| formula | space group | system | theory | result |
|---|---|---|---|---|
| Ta<sub>5</sub>C<sub>3</sub>P<sub>2</sub> | No. 166 | - | vdW-DF-cx | DOS within ~0.2 eV of E<sub>F</sub> 0.276 states/eV per atom |
| GaMnGe | No. 129 | (001) in-plane biaxial strain of -2% | PBEsol+DMFT | max. long-lived d moment (PM state) 1.834 μB; max. instantaneous d moment 2.516 μB |